We ran TASK on Si on C's site near the interface of nitrided SiO2 on 4H-SiC(11-20) (3.8 Å into the 4H-SiC from interface 2, at a site bonded to 4 Si) (remark: one site in one model; one charge is only metastable; the same calculation in HSE06 missed its lab check) and found that its +2/+1 trap level above the valence band edge of 4H-SiC is -0.54 eV.